- CaF₂ (Fm3̄m), As substituting for F, under the most favourable growth conditions for the dopant, Δμ_As = -0.06 eV and Δμ_F = -5.12 eV relative to the elemental phases: r2SCAN with HSE06 band edges (remark: a lower state may be missing; an unsure finite-size correction; not checked against measurements) formation energy (charge +6, Fermi level at VBM) -11.07 eV, formation energy (charge +5, Fermi level at VBM) -11.12 eV